Calculated properties

1. Au<sub>8</sub>AgSn<sub>2</sub> [#12], -1% uniaxial strain along [100]: DFT-PBEsol average DOS within approximately ±0.4 eV of the Fermi level 0.294 states/eV per atom, strain energy per atom 0.332 meV/atom, uniaxial stress (tension positive) -0.590 GPa
2. MoNbSeTe<sub>3</sub> [#156], on the lattice of MoVSeTe3: DFT-HSE06 average DOS within approximately ±0.4 eV of the Fermi level 0.182 states/eV per atom, spin polarization P close to the Fermi level -31.59 %, maximum site-projected spin moment 0.674 Bohr magnetons
3. URe2 [P63/mmc]: rMS-RPBEl average DOS within approximately ±0.4 eV of the Fermi level 1.709 states/eV per atom
4. C<sub>4</sub>N<sub>5</sub>S<sub>3</sub> [#2], +1% uniaxial strain along [010]: r²SCAN+D4 average DOS within approximately ±0.4 eV of the Fermi level 0.182 states/eV per atom, strain energy per atom 0.092 meV/atom, uniaxial stress (tension positive) 0.228 GPa
5. Cd<sub>4</sub>Sn<sub>2</sub>SeTe<sub>5</sub> [#156]: DFT-r2SCAN average DOS within approximately ±0.4 eV of the Fermi level 0.158 states/eV per atom
6. Zr8Co2N [C2/m], +2.4% uniaxial strain along [010]: vdW-DF (remark: doubtful: the average over energy may be far from the value at the Fermi level itself, and can even change the other way) average DOS within approximately ±0.4 eV of the Fermi level 0.964 states/eV per atom
7. CoRu<sub>5</sub>Sn<sub>6</sub> [#12]: HISS average DOS within approximately ±0.4 eV of the Fermi level 0.245 states/eV per atom, spin polarization P close to the Fermi level -16.15 %, maximum site-projected spin moment 1.920 Bohr magnetons
8. Ba<sub>6</sub>NiCu [#163]: DFT-HSE06 average DOS within approximately ±0.4 eV of the Fermi level 0.795 states/eV per atom, Hill-averaged shear modulus G<sub>H</sub> 7.33 GPa, polycrystalline Young's modulus (Hill) 18.14 GPa, elastic modulus C<sub>11</sub> 21.35 GPa, elastic modulus C<sub>12</sub> 6.66 GPa, elastic modulus C<sub>13</sub> 5.41 GPa
9. Ti<sub>6</sub>W<sub>5</sub>Rh [#71]: DFT-PBEsol average DOS within approximately ±0.4 eV of the Fermi level 1.184 states/eV per atom
10. AlInBi4Se8 [P2/m], +2% uniaxial strain along [100]: DFT-r2SCAN average DOS within approximately ±0.4 eV of the Fermi level 0.356 states/eV per atom, strain energy per atom 1.169 meV/atom, uniaxial stress (tension positive) 0.620 GPa
11. Co<sub>4</sub>CuSe<sub>8</sub> [#216], +2.4% uniaxial strain along [001]: DFT-PBEsol average DOS within approximately ±0.4 eV of the Fermi level 0.554 states/eV per atom, strain energy per atom 1.759 meV/atom, uniaxial stress (tension positive) 1.389 GPa
12. Fe2TlSe3 [Cmcm], on the lattice of Fe2TlS3: DFT-PBEsol average DOS within approximately ±0.4 eV of the Fermi level 0.721 states/eV per atom
13. La<sub>4</sub>GePTe<sub>2</sub> [#65]: SOGGA average DOS within approximately ±0.4 eV of the Fermi level 0.393 states/eV per atom
14. C<sub>20</sub>H<sub>16</sub>Br<sub>4</sub>FeS<sub>8</sub>Se<sub>8</sub> [#2]: SOGGA average DOS within approximately ±0.4 eV of the Fermi level 0.128 states/eV per atom, spin polarization P close to the Fermi level -43.70 %, maximum site-projected spin moment 3.610 Bohr magnetons
15. HfZrV<sub>4</sub> [#8]: DFT-HSE06 average DOS within approximately ±0.4 eV of the Fermi level 0.922 states/eV per atom
16. YIrAgAl<sub>5</sub> [#12], -1% uniaxial strain along [010]: r²SCAN+D3(BJ) average DOS within approximately ±0.4 eV of the Fermi level 0.308 states/eV per atom, strain energy per atom 0.695 meV/atom, uniaxial stress (tension positive) -1.375 GPa
17. HfSc5Ru8In2 [P2/m]: DFT-HSE06 average DOS within approximately ±0.4 eV of the Fermi level 0.455 states/eV per atom
18. Ni<sub>9</sub>AlSn<sub>2</sub> [#123]: GAM average DOS within approximately ±0.4 eV of the Fermi level 1.041 states/eV per atom
19. MgCo<sub>2</sub>AsP [#42], Fmm2 order: DFT-HSE06 average DOS within approximately ±0.4 eV of the Fermi level 0.280 states/eV per atom, spin polarization P close to the Fermi level 12.96 %, maximum site-projected spin moment 0.861 Bohr magnetons
20. ZrAuIn [#215]: DFT-r2SCAN average DOS within approximately ±0.4 eV of the Fermi level 0.730 states/eV per atom, energy relative to the F-43m ordering 292.6 meV/atom
21. Rh<sub>10</sub>SnGe<sub>5</sub> [#6], +1.5% biaxial strain in the (001) plane: DFT-PBEsol average DOS within approximately ±0.4 eV of the Fermi level 0.553 states/eV per atom, strain energy per atom 5.334 meV/atom, half-trace of the in-plane stress tensor (compression negative) 3.889 GPa
22. TaNi<sub>3</sub>AlGa [#51]: DFT-r2SCAN average DOS within approximately ±0.4 eV of the Fermi level 0.650 states/eV per atom, energy relative to the Pmmm ordering 1.186 meV/atom
23. Nb<sub>15</sub>Co [#65], +0.8% uniaxial strain along [010]: DFT-r2SCAN average DOS within approximately ±0.4 eV of the Fermi level 1.134 states/eV per atom, strain energy per atom 0.226 meV/atom, uniaxial stress (tension positive) 0.645 GPa
24. In<sub>3</sub>Ga<sub>5</sub>N<sub>7</sub>Sb [#6]: DFT-r2SCAN average DOS within approximately ±0.4 eV of the Fermi level 0.095 states/eV per atom